First-principles data

When Al3IrMg2 (P63/mmc, #194) is calculated with MACE-MPA-0 (machine-learned potential), the shear modulus (VRH average) is 56.15 GPa, the Hill-averaged Young's modulus is 140.7 GPa, the c11 is 147.0 GPa, the c12 is 54.21 GPa, the c13 is 62.18 GPa and the c33 is 222.2 GPa.
We ran PET-OMat-S (machine-learned potential) on La3SrZn2 (P4/mmm, #123) and found that its shear modulus (VRH average) is 16.88 GPa, its Hill-averaged Young's modulus is 41.83 GPa, its c11 is 51.51 GPa, its c12 is 21.39 GPa, its c13 is 17.09 GPa and its c33 is 33.36 GPa.
When As3Ba4Hg2P (Cm, #8) is calculated with MACE-MPA-0 (machine-learned potential), the shear modulus (VRH average) is 16.62 GPa, the Hill-averaged Young's modulus is 42.63 GPa, the highest zone-center phonon frequency of the computed cell is 206.2 cm-1, the formation energy referenced to the Cmc21 phases of Ba2HgAs2 and Ba2HgP2 is -0.441 meV atom⁻¹, the Poisson's ratio (Voigt–Reuss–Hill average) is 0.282 and the longitudinal sound speed in the polycrystalline material is 3.006 km/s.
When Ag2Ba3Sn2 (C2/m, #12) is calculated with MACE-MPA-0 (machine-learned potential), the shear modulus (VRH average) is 14.27 GPa, the Hill-averaged Young's modulus is 35.95 GPa, the Poisson's ratio (Voigt–Reuss–Hill average) is 0.260, the longitudinal sound speed in the polycrystalline material is 2.798 km/s, the isotropic aggregate VS is 1.594 km/s and the elastic-constant Debye temperature TD is 159.0 K.
We ran EAM (force field) on Ag4AlCu3 (R3m, #160) and found that its shear modulus (VRH average) is 34.25 GPa, its Hill-averaged Young's modulus is 93.45 GPa, its c11 is 172.3 GPa, its c12 is 90.31 GPa, its c13 is 81.16 GPa and its c33 is 181.7 GPa.
We ran PET-OMat-S (machine-learned potential) on CrMoTa4 (P4/mmm, #123) and found that its shear modulus (VRH average) is 52.64 GPa, its Hill-averaged Young's modulus is 145.5 GPa, its c11 is 322.1 GPa, its c12 is 148.7 GPa, its c13 is 152.2 GPa and its c33 is 306.7 GPa.
When Ge6HfNi6 (P6/mmm, #191) is calculated with PET-OMat-S (machine-learned potential), the shear modulus (VRH average) is 57.89 GPa, the Hill-averaged Young's modulus is 153.3 GPa, the c11 is 202.3 GPa, the c12 is 106.8 GPa, the c13 is 96.80 GPa and the c33 is 319.8 GPa.
When Ba2CI2N2 (C2/m, #12) is calculated with PET-OMAD-S (machine-learned potential), the shear modulus (VRH average) is 8.12 GPa, the Hill-averaged Young's modulus is 22.25 GPa, the Poisson's ratio (Voigt–Reuss–Hill average) is 0.370, the longitudinal sound speed in the polycrystalline material is 2.903 km/s, the isotropic aggregate VS is 1.318 km/s and the elastic-constant Debye temperature TD is 144.2 K.